{"formula": "tetragonal BPrPt3", "sg": "P4mm", "xc": "r2SCAN meta-GGA", "states at Fermi level with spin-orbit coupling [per eV per atom]": 0.12}
{"formula": "monoclinic CoFe2Pt2", "sg": "C2/m", "xc": "r2SCAN meta-GGA", "states at Fermi level with spin-orbit coupling [per eV per atom]": 0.55, "cohesive energy with spin-orbit coupling [eV/atom]": 5.04}
{"formula": "monoclinic KNiO8Os2", "sg": "C2/m", "xc": "r2SCAN+U", "states at Fermi level with spin-orbit coupling [per eV per atom]": 0.18}
{"formula": "rhombohedral I8LiSc3", "sg": "R-3m", "xc": "r2SCAN+rVV10", "states at Fermi level with spin-orbit coupling [per eV per atom]": 0.26}
{"formula": "URhPO", "sg": "P4/nmm", "xc": "r2SCAN meta-GGA", "states at Fermi level with spin-orbit coupling [per eV per atom]": 0.58}
{"formula": "Li2CuNpS4", "sg": "P2/m", "xc": "r2SCAN meta-GGA", "states at Fermi level with spin-orbit coupling [per eV per atom]": 0.18}
{"formula": "tetragonal Ag2MgSbSe4", "sg": "I-4", "xc": "r2SCAN+rVV10", "states at Fermi level with spin-orbit coupling [per eV per atom]": 0.47}
{"formula": "hexagonal BiC2InZr4", "sg": "P-6m2", "xc": "r2SCAN meta-GGA", "states at Fermi level with spin-orbit coupling [per eV per atom]": 0.28}